At the DFT (PBEsol) level, monoclinic Na2LaBiTeS3 (space group Pm, #6) (-0.5% strain applied along the [001] axis) shows a static dielectric constant κ of 24.7.

According to DFT (PBEsol), rhombohedral MgY2GeO6 (space group R-3, #148) has a static dielectric constant κ of 41.4.

At the DFT (PBEsol) level, trigonal Ca2BaTe3 (space group P-3m1, #164) shows a static dielectric constant κ of 12.9.

According to r2SCAN meta-GGA, B-type yttria (shear strain of +2.25% between the [100] and [010] directions) has a static dielectric constant κ of 20.7. Experimentally, unstrained Y2O3 (Ia-3) has a static permittivity of 15 (approximate value).

According to DFT (PBEsol), Mg3AsCl3 (space group Pm-3m) has a static dielectric constant κ of 17.9.

At the DFT (PBEsol) level, tetragonal ordered Sn0.75Ge0.25O2 (space group P-4m2, #115) (under an applied pressure of 2.5 GPa) shows a static dielectric constant κ of 14.0.

At the DFT (PBEsol) level, orthorhombic ordered Zn0.4Cd0.6Se0.4Te0.6 (space group Imm2, #44) (under an applied pressure of 2 GPa) (remark: doubtful) shows a static dielectric constant κ of 11.3.

According to DFT (PBEsol), monoclinic AgCNS has a static dielectric constant κ of 13.1.

At the r²SCAN+D4 level, tetragonal Li2AlBSe4 (space group I-4, #82) shows a static dielectric constant κ of 7.4.

According to DFT (PBEsol), Ba3As2P4N8O6 (space group P-1) (+2.4% uniaxial strain along [001]) has a static dielectric constant κ of 12.9.

According to DFT (PBEsol), tetragonal Al3AsSb2 (space group I-4m2, #119) (remark: doubtful) has a static dielectric constant κ of 13.2.

According to DFT (PBEsol), rhombohedral Al6WO12 (space group R-3, #148) (under an applied pressure of 2 GPa) has a static dielectric constant κ of 20.3.

According to DFT (PBEsol), tetragonal Cs2MgH4 (space group I4/mmm, #139) (under biaxial strain of -2.4% in the (100) plane) has a static dielectric constant κ of 8.9.

According to DFT (PBEsol), CdMgSTe (space group Pmm2) (-0.75% biaxial strain in the (100) plane) (remark: doubtful) has a static dielectric constant κ of 9.2.

At the DFT (PBEsol) level, trigonal Na3In3SeS5 (space group P31m, #157) shows a static dielectric constant κ of 14.5.

At the GAM level, trigonal K3HCl2 (space group P-3m1, #164) shows a static dielectric constant κ of 6.3.

At the DFT (PBEsol) level, monoclinic NaHClBr (space group Cm, #8) shows a static dielectric constant κ of 7.6.

According to DFT (PBEsol), zircon-type lutetium arsenate (under an applied pressure of 6 GPa) has a static dielectric constant κ of 9.6.

According to DFT (PBEsol), Na2ZnSiS2Se2 (space group Fmm2) (-1.2% biaxial strain in the (010) plane) has a static dielectric constant κ of 7.5.

According to r2SCAN meta-GGA, orthorhombic CsBeBr3 (space group Cmc2_1, #36) has a static dielectric constant κ of 5.5.

According to r2SCAN meta-GGA, tetragonal K5RbOTe2 (space group I4mm, #107) has a static dielectric constant κ of 9.1.

According to DFT (PBEsol), K2SnSe3 (space group P-1) (-0.5% biaxial strain in the (001) plane) has a static dielectric constant κ of 8.9.

At the DFT (PBEsol) level, hexagonal CsBeP (space group P6_3/mmc, #194) (remark: doubtful) shows a static dielectric constant κ of 13.2.

According to DFT (PBEsol), RbLi2InBr5Cl (space group P1) (at 1 GPa) has a static dielectric constant κ of 6.7.